First-principles data

GGA-PBEsol gives a (110) slab of elemental iron (space group Im-3m, #229) (thickness t = 13.6 Å) a density of states within about 0.2 eV of the Fermi level of 0.987 states/eV per atom, a spin polarisation near the Fermi level of 27.42 % and a largest spin moment on one atom of 2.419 μB. DFT-LDA predicts that a 2D sheet of Ga6TeS2Se3 (remark: doubtful) has an ionization energy of 5.97 eV. GGA-PBE gives a neutral C interstitial in C (space group Fd-3m) (54-atom cell, from the pure elements) (remark: doubtful) a formation energy of 11.98 eV. HSE gives Te substituting for S in a sheet of GeS (1 in 16) an electron affinity of 3.01 eV. GGA-PBEsol predicts that a tin-for-bismuth substitution in a sheet of BiSbTe3 (sublattice concentration 1/4) has a work function of 5.07 eV. DFT-LDA predicts that Hg3Mg3SeS5 (space group P31m, #157) (remark: doubtful: it includes the strain energy of another functional's geometry) has an energy of mixing from HgMgS2 and HgMgSe2 in the P3m1 structure of -3.107 meV/atom. r²SCAN predicts that a (11-20) slab of IrAl3 (space group R-3m, #166) (thickness t = 4.3 Å) has a calculated band gap of 0.00 eV. PBE+D3(BJ) gives a 2D sheet of 1T-tantalum(IV) selenide (1L) a cleavage energy of 0.61 J/m2.